Simulation summary

Cs2NbOBr5 (I4mm) was studied in r²SCAN, where its mean atomic volume equals 35 Å3/atom.

Within r²SCAN, WN2 (P63/mmc) is found to have a net magnetic moment μ of 0.0 μ_B/atom.